Calculated properties

1. interstitial O near the interface of amorphous HfO2 on amorphous In3GaZn2O8, 4.3 Å into the amorphous In3GaZn2O8 from interface 2, bonded to 1 In + 2 O at charge +2, bonded to 3 In + 1 Zn at charge -2: r2SCAN meta-GGA (remark: one site in one model; the glass itself may hold the carrier; includes a wider rearrangement of the stack; not converged with the cell's size; the same calculation in HSE06 missed its lab check) ε(0/-2) − E$_{VBM}$, a-In$_{3}$GaZn$_{2}$O$_{8}$ 0.42 eV